DFT results

marcasite-type NiSb2 by PBEsol+DMFT -> long-time d-shell moment in the paramagnet (maximum over sites) 0.046 μB, max. d-shell μ_inst 0.979 μB, quasiparticle mass enhancement factor m*/m_b 1.107